First-principles data

At the SCAN0 level, Cl on the Se site (Cl<sub>Se</sub>) (site 1 of 3) in SeS (P1) (on 1 of 12 sublattice sites) (remark: doubtful) shows a calculated widest band gap in the vicinity of the Fermi level of 2.379 eV.

At the DFT (PBEsol) level, GdCoPb<sub>2</sub>Si (Fmm2) shows a lattice parameter a of 6.469 Å, a lattice parameter b of 6.478 Å, a cell parameter along the c axis of 10.32 Å, a density of 10.12 g/cc, an avg. NN distance r<sub>NN</sub> of 2.521 Å and an average distance between each Si atom and its closest neighbour of 2.109 Å.

According to DFT (PBEsol), a neutral Cl vacancy defect (Va<sub>Cl</sub>) in TlGeVCl<sub>6</sub> (P312) (27-site supercell, all Δμ = 0 relative to the elemental phases) has an E<sub>f</sub> of 2.30 eV.

At the HISS+SOC level, hexagonal SrNiO<sub>3</sub> (P6<sub>3</sub>/mmc) (remark: doubtful) shows a hole effective mass m<sub>h</sub>* harmonically averaged over directions of 2.096 m₀.